First-principles data

At the rev-vdW-DF2 with spin-orbit coupling level, a bilayer of GaSe-type In2SSe (S-In-In-Se from the bottom) in AbbA BccB stacking (sites lettered from the bottom, anions in capitals) (remark: not checked against measurements) shows a calculated band gap Eg of 1.05 eV.